r2SCAN+rVV10 predicts that BuPO3H2 adsorbed on bare W(110) (molecular adsorption, coverage 0.67 nm⁻²) (remark: this method missed its lab check; at best metastable, as a reacted form is lower in r2SCAN+rVV10) has an adsorption energy (negative if bound) of -1.99 eV. RPBE-D3//r2SCAN+rVV10 predicts that Zr(NMe2)4 adsorbed on Si0.5Ge0.5(100)-(2×1), with one H on each dimer atom (coverage 0.82 per nm², intact) (remark: not checked against measurements; one random arrangement of the alloy) has an adsorption energy (negative if bound) of -0.65 eV. HSE06-D3//r2SCAN+rVV10 gives SiMe3(OH) adsorbed on α-cristobalite SiO2(101) with 2.4 OSiMe3 and 2.4 OH per nm² (coverage 0.61 per nm², intact) (remark: not checked against measurements; distant slab atoms move, so it may depend on the cell's size; one of several forms of this termination) an adsorption energy (negative if bound) of -0.71 eV. RPA+rSE@PBEsol//r2SCAN+rVV10 predicts that acetylacetone (enol) adsorbed on bare Ge(100), with buckled dimers (p(2×2)) (molecular adsorption, coverage 0.78 nm⁻²) (remark: this method missed its lab check) has an adsorption energy (negative if bound) of -1.42 eV. RPBE-D3//r2SCAN+rVV10 gives MoO2Cl2/rutile SnO2(110), hydroxylated (terminal OH: 4.7 nm⁻², bridging OH: 4.7 nm⁻²) (molecular adsorption, coverage 0.78 nm⁻²) (remark: not checked against measurements; depends on the slab's thickness) an adsorption energy (negative if bound) of -0.47 eV. vdW-DF2 gives Mo(CO)6 adsorbed on the clean Rh(111) surface (molecular adsorption, coverage 1.01 nm⁻²) (remark: the same calculation in r2SCAN+rVV10 missed its lab check; at best metastable, as a reacted form is lower in r2SCAN+rVV10) an adsorption energy (negative if bound) of -0.40 eV. RPBE-D3//r2SCAN+rVV10 predicts that SOCl2 adsorbed on the hydroxylated monoclinic HfO2 (-111) surface (2.3 terminal OH/nm² and 2.3 bridging OH/nm²) (molecular adsorption, coverage 0.76 nm⁻²) (remark: not checked against measurements; partly dissociated, with a bond stretched by over 18%; at best metastable, as a reacted form is lower in r2SCAN+rVV10) has an adsorption energy (negative if bound) of -0.81 eV. r2SCAN+rVV10 in VASP predicts that NH3 on F-terminated monoclinic ZrO2(-111), 18.0 F per nm² (molecular adsorption, coverage 0.75 nm⁻²) (remark: not checked against measurements; the surface is metastable, as it has a lower form; a bond of the surface opens) has an adsorption energy (negative if bound) of -1.35 eV.